Simulation summary

ordinary Si–O bond in the vicinity of the interface of amorphous Al2O3 on amorphous SiO2, 0.4 Å into the amorphous Al2O3 from interface 1, total charge 0, reaction: among the atoms of Si-O + a free H atom, a step that breaks Al-O, Al-O and Al-O and forms Al-O and O-H by r²SCAN+rVV10 (remark: one path at one site in one model; not checked against measurements) → energy of the initial state relative to the neutral site alone and a free H atom -0.22 eV, energy of the final state relative to the neutral site alone and a free H atom 1.02 eV